Simulation summary

Task: estimate the HSE06 ΔSCF on r2SCAN+rVV10 geometries result for a surface Hf atom (bonded to 6 O, and to N of the adsorbate; 3.0 Å below the adsorbate-free surface's top heavy atom) beside intact adsorbed Al(NMe2)3 on a-HfO<sub>2</sub> functionalized with OH at 6.7 groups/nm² (adsorbed at an areal density of 0.84/nm²) (remark: its lab check passed, but had no case like this; one small patch, and a learned potential made the glass; at best metastable, as a reacted form is lower; less sure for a transition metal in a compound).
Answer: Hf 4f7/2 BE shift from the substrate signal 0.41 eV

Q: What does r2SCAN ΔSCF on r2SCAN+rVV10 geometries give for a Hf atom (in C8H24HfN4; bonded to 4 N, and to Cl of the surface) of reacted Hf(NMe2)4 (turned into C8H24ClHfN4 (with Cl from the slab, on Ge)) on germanium (100) surface in the 2×1 reconstruction with one chlorine atom bonded to each dimer atom (adsorbed at an areal density of 0.78/nm²) (remark: not checked against measurements; other products may be lower; less sure for a transition metal in a compound)?
A: The change in hafnium 4f7/2 binding energy from Hf bound to 4 N in tetrakis(dimethylamino)hafnium gas is 0.47 eV, the initial-state Hf 4f7/2 CLS referenced to Hf bonded to 4 N in Hf(NMe2)4 vapor is 1.69 eV and the screening part of the Hf 4f7/2 shift with respect to Hf bonded to 4 N in gaseous Hf[N(CH3)2]4 is -1.22 eV.

Q: What does HSE06 ΔSCF on r2SCAN+rVV10 geometries give for a Hf atom (bonded to 4 Cl, and to O of the surface) of intact adsorbed HfCl4 on clean (111) facet of bixbyite-structured In<sub>2</sub>O<sub>3</sub> (adsorbed at an areal density of 0.56/nm²) (remark: not checked against measurements; partly dissociated, with a bond stretched by over 18%; at best metastable, as a reacted form is lower; less sure for a transition metal in a compound)?
A: The Hf 4f7/2 BE shift from Hf with 4 bonded Cl neighbors in HfCl<sub>4</sub> vapor is -2.28 eV.

Q: What does HSE06 ΔSCF on r2SCAN+rVV10 geometries give for a Hf atom (in a molecule with no bond to the surface; bonded to 3 N and 5 C) of intact adsorbed HfCp(NMe2)3 on α-cristobalite SiO<sub>2</sub>(101) surface with 2.4 OSi(CH3)3 and 2.4 OH groups per nm² (adsorbed at an areal density of 0.61/nm²) (remark: not checked against measurements; one of several forms of this termination; less sure for a transition metal in a compound)?
A: The ΔBE(Hf 4f7/2) relative to Hf bonded to 3 N and 5 C in HfCp(NMe2)3(g) is -0.71 eV.

Task: estimate the PBEsol ΔSCF on r2SCAN+rVV10 geometries result for a Hf atom (bonded to 4 O, and to 2 O of the surface) of intact adsorbed Hf(OMe)4 on anatase TiO<sub>2</sub>(001) hydroxylated to 4.7 terminal OH groups/nm² (adsorbed at an areal density of 0.78/nm²) (remark: not checked against measurements; the real surface's full reconstruction is left out; less sure for a transition metal in a compound).
Answer: Hf 4f7/2 CLS vs. Hf bonded to 4 O in the free Hf(OMe)4 molecule 0.62 eV

Q: What does PBEsol ΔSCF on r2SCAN+rVV10 geometries give for a Hf atom (bonded to 4 N, and to As of the surface) of intact adsorbed Hf(NMe2)4 on bare GaAs(110) (coverage 0.74 per nm²) (remark: not checked against measurements; less sure for a transition metal in a compound)?
A: The change in hafnium 4f7/2 binding energy from Hf bound to 4 N in tetrakis(dimethylamino)hafnium gas is 0.67 eV.